| formula | symmetry | case | experiment | method | remark | result |
|---|---|---|---|---|---|---|
| Ga<sub>2</sub>Ta<sub>4</sub>N | Pbam | (001)-oriented surface | - | r2SCAN+rVV10 | - | surface energy 2.7 J/m² |
| Ni<sub>3</sub>Zr<sub>3</sub>Sb<sub>4</sub> | I-43d | - | - | DFT (r2SCAN) | - | density 8.27 g/cm³; energy above competing phases 17 meV/atom; cohesive energy 4.82 eV/atom |
| FeYSi | P4/nmm | - | - | r2SCAN+rVV10 | - | largest atomic moment 2.75 μB; magnetisation 0.64 T; size of the spin polarisation at Fermi level 21 %; lead of parallel spins over the best other order 6 meV per magnetic atom |
| ordered In<sub>0.5</sub>Al<sub>0.5</sub>Bi | I-42d | - | - | DFT (r2SCAN) | - | net magnetic moment 0.0 μB per atom |
| ZnBeTe2 | P-4m2 | (112) surface | - | the study of adsorption in HSE06+D4 (starting from r2SCAN's structures) | - | adsorption energy of H by HSE06+D4 1.41 eV |
| Cu3TaTe4 | P-43m | (110) surface | - | r2SCAN+rVV10 | - | surface energy 0.7 J/m² |
| BaTi4(PO4)6 | R-3 | Rb on Ba's site | - | r2SCAN, against HSE06's band edges | - | defect's acceptor level, above the valence-band top 1.02 eV; defect's deepest level, from the nearer band edge 1.02 eV; peak of the defect's emission 2.37 eV; defect's classical barrier to capture 1.12 eV |
| In<sub>32</sub>P<sub>31</sub>N | P-43m | compare: mixture | - | RPBE | - | volume in RPBE 26.83 Å³ per atom; formation energy in RPBE -0.220 eV per atom |
| IrAl<sub>8</sub>Ca<sub>3</sub>O<sub>16</sub> | Cm | - | - | DFT (r2SCAN) | - | density 4.53 g/cm³; energy above competing phases 152 meV/atom; cohesive energy 6.11 eV/atom |
| IrY<sub>3</sub>O<sub>6</sub> | R-3 | substitutional nitrogen on the oxygen site (N<sub>O</sub>) | - | the study of a defect (r2SCAN, against HSE06's band edges) | - | defect's formation energy in mid-gap, under the growth that favours it 3.14 eV |
| Y<sub>4</sub>CN | R-3m | - | - | DFT (r2SCAN) | - | shear modulus 30 GPa; Young's modulus 80 GPa |
| Ag2CuPSe4 | I-4 | (110) surface | - | DFT (r2SCAN) | perhaps lowered by a distortion | surface energy 0.3 J/m² |
| HfZr3O8 | P-1 | - | - | DFT (r2SCAN) | - | density 6.84 g/cm³; energy above competing phases 0 meV/atom; cohesive energy 7.60 eV/atom |
| Ta<sub>3</sub>GaO<sub>9</sub> | C2/c | - | - | hybrid DFT (HSE06) | - | calculated least direct gap 5.56 eV; density 5.82 g/cm³; energy above competing phases 183 meV/atom |
| SrBa<sub>2</sub>I<sub>6</sub> | P-62m | - | - | derived from HSE06, and from the study of self-trapping (r2SCAN+rVV10, with the carrier's self-interaction removed), with any spin-orbit correction | - | calculated band gap, with any spin-orbit shift, less the depth of the self-trapped hole's level 1.93 eV |
| ZrCs<sub>2</sub>O<sub>3</sub> | Cmcm | ion: Cu, by: interstitial, directions: 1 | - | a search for hops corrected in HSE06 (with a learned potential, which alone relaxed some or all structures) | here with no correction for the supercell's size | migration barrier for interstitial Cu along the easiest path, by HSE06 1.008 eV |
| ZrK<sub>2</sub>O<sub>3</sub> | Pnma | - | density = 3.3 g/cm³ (single crystal, X-ray density, X-ray diffraction) | hybrid DFT (HSE06) | - | calculated least direct gap 5.22 eV; calculated band gap with spin-orbit coupling 5.21 eV; density 3.34 g/cm³; energy above competing phases -30 meV/atom |
| Au<sub>3</sub>Cu<sub>5</sub> | Cmmm | (221)-oriented surface | - | RPBE | - | adsorption energy of CO by RPBE -0.49 eV; adsorption energy of COOH by RPBE 0.05 eV; adsorption energy of CO less that of COOH by RPBE -0.54 eV |
| Y4ZnSi3 | Pmm2 | interstitial B | - | DFT (r2SCAN) | - | binding energy of one added B atom -1.20 eV; volume that one added B atom takes up 4.1 Å³; change of the cell's net moment with one B atom added -0.33 μB |
| SnGa<sub>4</sub>Sb<sub>2</sub>Te | I-42m | interstitial aluminum atom (Al<sub>i</sub>) | - | r2SCAN+rVV10 | with one Ga atom pushed out of its site | volume that one added Al atom takes up 33.0 Å³ |
| CoNbSi | Pnma | - | - | DFT (r2SCAN) | - | spin polarisation of the current, negative for the minority spin 0.00 %; lowest plasma frequency of any direction 1.28 eV; highest plasma frequency of any direction 1.84 eV; resistivity times mean free path 46.6 10⁻¹⁶ Ω m²; resistivity times mean free path, along the best axis 36.0 10⁻¹⁶ Ω m²; resistivity times mean free path, along the worst axis 66.1 10⁻¹⁶ Ω m² |
| CuCaP | P6<sub>3</sub>/mmc | - | - | r2SCAN+rVV10 | - | net magnetic moment 0.0 μB per atom |
| post-perovskite MgGeO3 | Cmcm | (011) surface | - | r2SCAN+rVV10 | - | surface energy 1.5 J/m² |
| Sr<sub>3</sub>Ca<sub>4</sub>PbCo<sub>4</sub>P<sub>8</sub>O<sub>32</sub> | P1 | - | - | r2SCAN+U | - | shear modulus 38 GPa; Young's modulus 99 GPa |